Computed values

compound	case	functional	result
gaseous Zn(SH)	name: (sulfanyl)zinc	ωB97M-V//ωB97X-D3(BJ)	Zn 4s character of the vertically ionized orbital 56 %; S 3p character of the vertically ionized orbital 31 %; ionized-orbital character not attributable to occupied free-atom shells (vertical ionization) 10 %; rms radius of the hole orbital for vertical ionization 2.0 Å
gaseous Zn(dmae)	name: (2-dimethylaminoethoxo)zinc	ωB97M-V//ωB97X-D3(BJ)	Zn 4s character of the vertically ionized orbital 62 %; O 2p character of the vertically ionized orbital 10 %; N 2p character of the vertically ionized orbital 6 %; ionized-orbital character not attributable to occupied free-atom shells (vertical ionization) 14 %; rms radius of the hole orbital for vertical ionization 1.9 Å
gaseous Zn(NCO)	name: (isocyanato)zinc	ωB97M-V//ωB97X-D3(BJ)	Zn 4s character of the vertically ionized orbital 70 %; N 2p character of the vertically ionized orbital 9 %; N 2s character of the vertically ionized orbital 6 %; ionized-orbital character not attributable to occupied free-atom shells (vertical ionization) 11 %; rms radius of the hole orbital for vertical ionization 1.7 Å
gaseous Zn(OAc)	name: (acetato)zinc	ωB97M-V//ωB97X-D3(BJ)	Zn 4s character of the vertically ionized orbital 68 %; O 2p character of the vertically ionized orbital 18 %; ionized-orbital character not attributable to occupied free-atom shells (vertical ionization) 11 %; rms radius of the hole orbital for vertical ionization 1.8 Å